Computed values

| formula | space group | case | theory | remark | result |
|---|---|---|---|---|---|
| the gas-phase dissociation n-C3F7OCH3 → CH3OCF2CFCF3 + F | - | parent molecule: heptafluoropropyl methyl ether | r2SCAN-D4//ωB97X-D3(BJ) | not checked against measurements | dissociation energy at 0 K 4.83 eV |
| methylated amorphous SiO2 (a model of SiOCH), with 2.8 Si-CH3 and 1.4 OH per nm² | - | bis(cyclopentadienyl)cobalt adsorbed, 1.45 nm² cell | rev-vdW-DF2//r2SCAN+rVV10 | not checked against measurements; one patch of a glass that a learned potential made; the slab may have a lower form | molecular ΔE_ads (negative for binding) -0.60 eV |
| monoclinic P21/c HfO2 with 12.5% cation-site Gd doping and 3.12% of O sites vacant for charge compensation | - | clamped to the polar phase's (001) plane at -2% biaxial strain, in its own lowest orientation, one quasi-random Hf28Gd4O62 cell | LDA | not checked against measurements | shortest pseudocubic lattice parameter 4.923 Å; second-longest pseudocubic lattice parameter 5.094 Å; largest pseudocubic lattice parameter 5.345 Å |
| mono-F-terminated Si(100)-(2×1) (one F bonded to each dimer atom) | - | etch step (*Ge)SiF3 + F(g) → *Ge• + SiF4(g) (F• breaking the last Si-Ge back bond, from the Si side; once the site has reacted with 2 F2; Ge in place of three of the site's Si neighbours), 1.18 nm² cell | HSE06-D3(BJ)//r2SCAN+rVV10 | not checked against measurements | energy of reaction between the separated reactants and the separated products -4.24 eV; reaction energy before product desorption, relative to the separated reactants -4.68 eV; desorption energy of the gaseous reaction product 0.44 eV |
| gallium phosphide GaP | F-43m | Tl substituting for Ga at an intrinsic stacking fault (ISF) on (111), charge 0 | r2SCAN (VASP) | not checked against measurements; no larger than its uncertainty | change in the fault energy per 1% of sites (of the Ga sites, estimated for a dilute random solution) -0.2 mJ/m² |
| L21 MgNi2Sn | - | - | RPBE | not checked against measurements | square of the Drude plasma energy, (ħω_p)² 38.0 eV² |
| isolated Hf atom on a suspended pristine 1T-TiS2 monolayer | - | - | RPBE on r2SCAN+rVV10 geometries | the same calculation in r2SCAN+rVV10 missed its lab check; a lower state that displaces an atom of the sheet isn't counted | depth of the deepest binding site below the free-atom energy (positive if bound) 6.15 eV |
| orthorhombic antipolar HfO2 (space group No. 61, Pbca) containing lanthanum on 18.8% of its cation sites and charge-balancing oxygen vacancies on 4.69% of its O sites | - | stress-free, one quasi-random Hf26La6O61 cell | r²SCAN | not checked against measurements; the antipolar phase is strongly distorted | shortest pseudocubic lattice parameter 5.134 Å; second-longest pseudocubic lattice parameter 5.176 Å; largest pseudocubic lattice parameter 5.306 Å |